DFT results

[PET-OMAD-S (machine-learned potential)] GaAgS2 in Pna21, (010)-oriented surface, film 11.9 angstroms in thickness: E_surf = 0.36 J m⁻²
[DFT (PBEsol)] Ni5Pt3Mn2 in P4/mmm: bulk modulus B0 = 205 GPa